First-principles data

the reaction dmbd* + O* → CH3C(CH)C(CH2)CH3* + OH* on Ru(0001) (dmbd: 2,3-dimethylbutadiene) was studied in harmonic transition-state theory on rev-vdW-DF2 (remark: this method missed its lab check on barriers), where its log10 of the forward rate constant in s⁻¹ at 200 °C, per site at unit coverages equals 0.5, its log10 of the forward rate constant in s⁻¹ at 300 °C, per site at unit coverages equals 2.8, its log10 of the forward rate constant in s⁻¹ at 400 °C, per site at unit coverages equals 4.4 and its lg(k_rev/s⁻¹) at 300 °C, site-normalised, unit coverages equals 4.8.